{"formula": "Si2* → 2 Si* on the Al-terminated (100) surface of RuAl", "xc": "r2SCAN+rVV10//rev-vdW-DF2", "remark": "not checked against measurements", "reaction energy relative to isolated adsorbed species, without coadsorbate interactions [eV]": 0.28}
{"formula": "the reaction CH3C(C)CHC(C)C* → CH3C(C)CHCC* + C* on Ru(0001)", "xc": "rev-vdW-DF2", "remark": "not checked against measurements", "reaction energy relative to isolated adsorbed species, without coadsorbate interactions [eV]": -0.19}
{"formula": "Si(111) with a monolayer of H (one on each outermost Si atom)", "case": "etch step (*Si)3Si• + BCl3(g) → (*Si)3SiCl + BCl2(g) (the dangling bond taking Cl from BCl3), supercell cross-section 1.15 nm²", "xc": "HSE06-D3(BJ)//r2SCAN+rVV10", "remark": "not checked against measurements", "energy of the separated products relative to the separated reactants [eV]": 0.82, "reaction energy ΔEr (free reactants to adsorbed products, desorption excluded) [eV]": 0.53, "desorption energy E_des of the volatile product [eV]": 0.29}
{"formula": "clean Si(001)-(2×1) with its surface layer replaced by Ge", "case": "reaction C (second layer) + Ge (top layer) → C (top layer) + Ge (second layer) (direct exchange between the top two layers; the two bonded atoms swap places directly, with no adatom or vacancy to help), periodic surface cell, 2.36 nm²", "xc": "HSE06-D3(BJ)//r2SCAN+rVV10", "remark": "not checked against measurements", "reaction energy [eV]": 0.13}
{"formula": "cleavage of fluorine from surface-bound SiCl2F2, with SiCl2F and F both staying adsorbed, on TaSi2(10-12) terminated by silicon", "xc": "rev-vdW-DF2", "remark": "not checked against measurements", "reaction energy relative to isolated adsorbed species, without coadsorbate interactions [eV]": -0.40}
{"formula": "borophosphosilicate glass with a 3:2:14 molar ratio of boron to phosphorus to silicon (model composition Si28B6P4O75)", "case": "reaction P=O + NH3 → P(NH2)-OH of one molecule with one P=O bond, attack on P at one representative 1.45 Å double bond whose O is attached to 1 P, with P–O distances of 1.45, 1.56, 1.57 and 1.58 Å around the attacked atom", "xc": "rev-vdW-DF2 on r2SCAN+rVV10 geometries", "remark": "the same calculation in r2SCAN+rVV10 missed its lab check on reaction energies; the glass is a bond-switching model", "energy of the product minus that of the free molecule plus the empty glass [eV]": 0.64}
{"formula": "Co(CH2CHCH2)(a) → Co(a) + CH2CHCH2(a) on the (100) face of CoSi exposing both Co and Si", "xc": "r2SCAN+rVV10//rev-vdW-DF2", "remark": "this method puts whole depositions too far uphill; the energy of spin polarization is rev-vdW-DF2's; the slab's lower magnetic state isn't used", "reaction energy relative to isolated adsorbed species, without coadsorbate interactions [eV]": 0.75}
{"formula": "SiHCl3* → SiHCl2* + Cl* on Ni(111)", "xc": "r2SCAN+rVV10//rev-vdW-DF2", "remark": "not checked against measurements", "reaction energy relative to isolated adsorbed species, without coadsorbate interactions [eV]": -1.86}
{"formula": "the reaction SiF3N(CH3)2* → SiF2N(CH3)2* + F* on Si-terminated PtSi(011) (axes b < a < c)", "xc": "RPBE//rev-vdW-DF2", "remark": "not checked against measurements", "reaction energy relative to isolated adsorbed species, without coadsorbate interactions [eV]": -1.10}
{"formula": "TaN(10-11) surface reaction H2O* → OH* + H* (ε phase, N-terminated slab)", "xc": "optB88-vdW//rev-vdW-DF2", "remark": "not checked against measurements", "reaction energy relative to isolated adsorbed species, without coadsorbate interactions [eV]": -1.86}
{"formula": "the reaction SiClCH3* → CH3* + SiCl* on Co(0001)", "xc": "RPBE//rev-vdW-DF2", "remark": "not checked against measurements", "reaction energy relative to isolated adsorbed species, without coadsorbate interactions [eV]": 0.28}
{"formula": "elementary step cyclo[CH(O)CH2CH2CHCHCH]* + O* -> cyclo[CCHCH(O)CH2CH2CH]* + OH* on the W(110) surface", "xc": "RPBE//rev-vdW-DF2", "remark": "not checked against measurements", "reaction energy relative to isolated adsorbed species, without coadsorbate interactions [eV]": 0.69}
{"formula": "TiN(111), with a full layer of NH in the places of the next N", "case": "reaction N-H* + MoO2Cl2 → N-MoOCl2(OH)*, 0.93 nm² cell", "xc": "rev-vdW-DF2//r2SCAN+rVV10", "remark": "not checked against measurements", "energy of the adsorbed products relative to the separated reactants, with surface annealing [eV]": -1.08}
{"formula": "PF2* → PF* + F* on Rh(211)", "xc": "r2SCAN+rVV10//rev-vdW-DF2", "remark": "not checked against measurements; the slab's lower magnetic state isn't used", "reaction energy relative to isolated adsorbed species, without coadsorbate interactions [eV]": -1.06}
{"formula": "cleavage of hydrogen from surface-bound CH3NCCH2, with CH2CNCH2 and H both staying adsorbed, on NiSi2(111) terminated by silicon", "xc": "r2SCAN+rVV10//rev-vdW-DF2", "remark": "not checked against measurements", "reaction energy relative to isolated adsorbed species, without coadsorbate interactions [eV]": 0.61}
{"formula": "reaction Mo(N(CH3)2)4* + O* → Mo(CH3NCH2)(N(CH3)2)3* + OH* on Mo(111)", "xc": "r2SCAN+rVV10//rev-vdW-DF2", "remark": "this method puts whole depositions too far uphill", "reaction energy relative to isolated adsorbed species, without coadsorbate interactions [eV]": -0.58}
{"formula": "Cu(111) (clean surface)", "case": "reaction thiophene → C4H3S* + H* (by C-H scission), simulation cell cross-section 0.88 nm²", "xc": "optB88-vdW//r2SCAN+rVV10", "remark": "not checked against measurements", "energy of the adsorbed products relative to the separated reactants, with surface annealing [eV]": -0.09}
{"formula": "dissociation of adsorbed N2H4 into 2 adsorbed NH2 on Ir(111) with 3.9 preadsorbed NH per nm²", "case": "cell cross-section 1.03 nm^2", "xc": "rev-vdW-DF2", "remark": "not checked against measurements; the layer has a lower arrangement that the search missed; the search may have missed a lower arrangement of the layer", "reaction energy relative to isolated adsorbed species, without coadsorbate interactions [eV]": -0.82}
{"formula": "a-SiO2 (4.1 OH/nm²)", "case": "reaction O-H* + Mo(PhEt)2 → O-Mo(PhEt)(PhEt·H)* (Mo(PhEt)2 = bis(ethylbenzene)molybdenum) at a full inhibitor layer of (dimethylamino)trimethylsilane (bound by SiMe3(NMe2) + H* → SiC3H9* + C2H7N; 2.8 per nm²), simulation cell cross-section 1.45 nm²", "xc": "r2SCAN+rVV10", "remark": "not checked against measurements; a spectator ligand has slipped on or left its metal; one patch of a glass that a learned potential made; the slab has a lower form", "reaction energy to the adsorbed products, relative to the separated reactants [eV]": 2.40}
{"formula": "adsorbate-free m-HfO2(001)", "case": "etch step (*Cl)3(*O)(*OH)HfCl → the surface without it + HfCl4(g) (HfCl4 leaving; once the site has reacted with 4 HCl), 1.06 nm^2 surface supercell", "xc": "ωB97M-V//r2SCAN+rVV10", "remark": "not checked against measurements; it's only for a move to another site; the surface is metastable, as it has a lower form", "ΔE_rxn (to adsorbed products) [eV]": -1.01}
{"formula": "the reaction Me-amd* → CH3CNCH3* + CH3N* on Al/Sc-terminated Al3Sc(111)", "case": "Me-amd: N,N'-dimethylacetamidinate", "xc": "optB88-vdW//rev-vdW-DF2", "remark": "not checked against measurements", "reaction energy relative to isolated adsorbed species, without coadsorbate interactions [eV]": -0.98}
{"formula": "H-covered Si(001)-2×1 doped with a single As atom at the first atom's dimer-partner site", "case": "reaction H* + H* → H2(g) (recombinative desorption) at neighbouring atoms of two dimers in one row (Si-H and Si-H), As site unoccupied by H, 2.36 nm² periodic cell", "xc": "rev-vdW-DF2//r2SCAN+rVV10", "remark": "not checked against measurements", "ΔE_rxn (separated products) [eV]": 2.25, "reaction energy with products still adsorbed [eV]": 2.17, "desorption energy of the gas-phase product [eV]": 0.08}
{"formula": "native oxide of Co metal (wurtzite CoO(0001) model, 5.7 bridging OH groups per nm²)", "case": "reaction OH* + H2 → H* + H2O, simulation cell cross-section 1.40 nm²", "xc": "optB88-vdW//r2SCAN+rVV10", "remark": "not checked against measurements; this method nearly closes the oxide's gap", "reaction energy to the adsorbed products, relative to the separated reactants [eV]": 0.05, "energy of the separated products relative to the separated reactants [eV]": 1.06, "overall reaction energy, separated reactants to separated products (annealed surface) [eV]": 0.64, "E_des of the gaseous product [eV]": 1.01}
{"formula": "a-TiO2 (4.1 OH/nm²)", "case": "reaction C5H13O2Si* + H* → C3H8 + C2H6O2Si* at a full inhibitor layer of trimethoxy(propyl)silane (bound by Si(nPr)(OMe)3 + H* → SiC5H13O2* + CH4O; 2.0 per nm²), simulation cell cross-section 1.46 nm²", "xc": "HSE06-D3(BJ)//r2SCAN+rVV10", "remark": "r2SCAN+rVV10 missed its lab check on layers' densities and losses; one patch of a glass that a learned potential made; other bonds change too", "E_rxn, adsorbed final state [eV]": 0.03, "ΔE_rxn to the separated products [eV]": 0.34, "E_des of the gaseous product [eV]": 0.31}